First-principles data

With r²SCAN+rVV10, we obtain for Al₃Si₄Sb₃ (R3̄m) a net moment of 0.00 μB per atom.